Calculations on CoPSe (cobalt phosphoselenide) (space group No. 14) (+2.4% biaxial strain in the (100) plane, other dimensions held) with r2SCAN meta-GGA (remark: doubtful: two programs disagree under PBEsol) yield an energy relative to the unstrained structure of 18.55 meV per atom. Calculations on SnGe3Se2Te2 (space group Pm) (+6.75% shear strain between [010] and [001]) with rSCAN yield a calculated E_g^dir of 0.466 eV. With r2SCAN meta-GGA, we obtain for D019 MoIr₃ (-1.5% biaxial strain in the (0001) plane) a lattice strain perpendicular to the (0001) planes of 0.945 %. With HSE06 hybrid DFT, we obtain for Ba₃RhC₃N₃ (space group No. 176) (+0.8% uniaxial strain along [11-20]) a calculated E_g^dir of 1.542 eV. Calculations on RbY₂TlSe₄ (space group No. 187) with r2SCAN meta-GGA yield a volume per atom of 30 Å^3/atom. With HSEsol, we obtain for TiPdSi (space group No. 186) a lowest zone-centre optic mode frequency (negative when imaginary) of 121.5 cm⁻¹. With MACE-MPA-0 (machine-learned potential), we obtain for AgHF₂ (silver bifluoride) (space group No. 194) a volume per atom of 15 Å^3/atom. With r2SCAN meta-GGA, we obtain for K₂AgCl (space group No. 63) a volume per atom of 34 Å^3/atom. Calculations on Sr4RhAg3 (space group R-3m) (on the lattice of Ca4RhAg3) with mBEEF yield an average DOS within approximately ±0.2 eV of the Fermi level of 0.514 states/eV per atom. With DFT-LDA, we obtain for Al₃Ga₃S₆TeSe₂ (space group No. 8) (+1% biaxial strain in the (001) plane) an electron effective mass m* of 0.22 m₀. Calculations on SrPb2As2 (space group P-3m1) (on the lattice of SrCa2As2) with SevenNet-0 (machine-learned potential) yield a second-order elastic constant C11 of 30.62 GPa, a second-order elastic constant C12 of 26.95 GPa, a second-order elastic constant C13 of 37.65 GPa, a second-order elastic constant C33 of 42.00 GPa and a second-order elastic constant C44 of 10.13 GPa. With HSE06 hybrid DFT, we obtain for SnPt₄S₇Se₃ (space group No. 156) a calculated E_g^dir of 1.475 eV. Calculations on r-BS (space group R-3m) with DFT-LDA yield a calculated E_g^dir of 3.021 eV. With HISS, we obtain for In₆AlSb₇ (space group No. 146) an electron effective mass m* of 0.05 m₀. Calculations on Hf2Zr2NbS10 (space group P3m1) (at 1.5 GPa) with HSE06+D3(BJ) yield a calculated band gap E_g of 0.0 eV. With HSE06 hybrid DFT, we obtain for VNi₂Se₆ (space group No. 12) (on the lattice of VNi2Te6) a maximum local spin moment of 1.963 Bohr magnetons. Calculations on Ru₂FeAl (space group No. 225) (+1.6% biaxial strain in the (110) plane, other dimensions held) with PBEsol+DMFT (remark: not the ground state) yield a maximum long-time d-shell magnetic moment in the paramagnetic phase of 2.567 Bohr magnetons and a largest equal-time local magnetic moment of any d shell of 2.811 Bohr magnetons. With r2SCAN meta-GGA, we obtain for chalcopyrite silver indium telluride a volumetric mass density of 5.818 g cm⁻³, an average distance from each atom to its closest neighbor of 2.803 Å, a unit cell dimension a of 6.519 Å, a c lattice constant of 12.84 Å and an avg. NN distance at the Ag site (4 neighbors) of 2.797 Å. When it is measured, the density is 6.12 g/cm³ (chalcopyrite, X-ray) and a = 6.42, c = 12.59 Å (chalcopyrite, 298 K). With r2SCAN meta-GGA, we obtain for Ti₆Ga₂P (space group No. 189) a ΔH_f of -0.7 eV atom⁻¹. With DFT (PBEsol), we obtain for ZrMoCN (space group No. 160) a ΔH_f of -0.8 eV atom⁻¹. With HSE06 hybrid DFT, we obtain for GaAlPAs (space group No. 25) (+2.25% biaxial strain in the (100) plane) a calculated band gap E_g of 1.7 eV. Calculations on Pb₂Sn₂HgS₅ (space group No. 8) (+0.5% biaxial strain in the (001) plane) with DFT (PBEsol) yield a reciprocal of the direction-averaged inverse hole effective mass of 0.237 m₀, an energy relative to the unstrained structure of 0.220 meV per atom and an average in-plane stress (tensile positive) of 0.325 GPa. With PET-OMat-S (machine-learned potential), we obtain for PtCuAl6 (space group P4/mmm) a second-order elastic constant C44 of 7.36 GPa and a ν (Hill average) of 0.413. Calculations on Ta₂Re (space group No. 139) (on the lattice of Ta2Cr) with HSE12 yield a second-order elastic constant C13 of 220.4 GPa, a second-order elastic constant C33 of 503.7 GPa, a second-order elastic constant C44 of 179.9 GPa, a ν (Hill average) of 0.277, a longitudinal sound speed in the polycrystalline material of 5.453 km s⁻¹ and a transverse elastic wave velocity in the polycrystal of 3.030 km s⁻¹.